## 2×1-reconstructed Si0.5Ge0.5(100) surface, one F per dimer atom, etch step (*Ge)2SiF2 + HF(g) → (*Ge)SiF3 + *GeH (HF breaking the Si-Ge back bond; once the site has reacted with 1 F2), Si site, starting bonds (Å): F 1.58, F 1.59, Ge 2.37, Ge 2.37, cell 1.22 nm²
rev-vdW-DF2//r2SCAN+rVV10 results
remark: not checked against measurements; one random arrangement of the alloy
adsorption energy before reaction (negative if bound): -0.45 eV
E(product) − E(separated reactants): -0.90 eV

## hydroxylated α-cristobalite SiO2(101) (single silanols, 4.9 OH/nm²), reaction O-SiHCl2* + H → O-SiHCl* + HCl (ligand's removal by a hydrogen atom; following O-H* + SiHCl3 → O-SiHCl2* + HCl; the grafted Si is bonded to one O of the surface), 1.63 nm² supercell
r2SCAN+rVV10 results
remark: not checked against measurements; no other adsorption site was searched
reactant adsorption energy (negative if bound): -0.07 eV